Simulation summary

| Crystal | Space group | System | Functional | Result |
|---|---|---|---|---|
| Ni2TaMg | #123 | - | DFT-PBEsol | minimum optical phonon frequency ω_min at the Γ point (imaginary modes negative) 145.5 cm⁻¹ |
| ordered HfSnS3.5Se0.5 | #6 | aluminum-on-tin substitution (next to 4 S and 2 Se), 1/4 substitution | r²SCAN+D3(BJ) | substitution energy -0.70 eV |
| VTi3C2N2 (010) | #8 | 4.5 Å slab | r²SCAN+D3(BJ)-ATM | calculated band gap 0.00 eV |
| ordered Hf0.125Zr0.375Ti0.5N | #160 | vanadium-on-titanium substitution (site 3 of 4), doped with 8.33% vanadium | DFT-r2SCAN | unit-cell edge length a 3.120 Å; cell parameter along the c axis 60.94 Å; average nearest-neighbor distance at the 6-coordinate dopant site 2.164 Å; relative variation of the volume per atom -0.328 % |